DFT results

Crystal & Symmetry & System & Functional & Remark & γ$_{surf}$ [J m⁻²] \\
\hline
BMoNb$_3$S$_4$ & #140 & (110) face & r2SCAN & - & 0.00 \\
ClMgNaS & #62 & (201) face & r2SCAN & perhaps lowered by a distortion & 0.41 \\